When the short-circuited TiN(111)/Pca2_1-HfO2(001)/TiN(111) heterostructure with each electrode terminated by its Ti plane (8 cation planes thick, rock-salt TiN strained to fit the film, abrupt single-domain model, polarization counted from cubic fluorite, with 1/2 O removed for each outermost cation at its top interface, polarized away from the top interface) is calculated with r2SCAN+rVV10 (remark: not checked against measurements), the out-of-plane polarization ratio P_mid-film/P_bulk is 99 %.

When an MFM capacitor at 0 V (ferroelectric: Pca21 Hf0.5Zr0.5O2 (111), both electrodes: Pt (111)) (6 cation planes thick, ordered alloy, fcc Pt strained to fit the film, abrupt single-domain model, polarization counted from cubic fluorite, with 1/2 H added for each outermost cation at its top interface, polarized toward the top interface) is calculated with r2SCAN+rVV10 (remark: not checked against measurements; an electrode reconstructed), the out-of-plane polarization ratio P_mid-film/P_bulk is 94 %.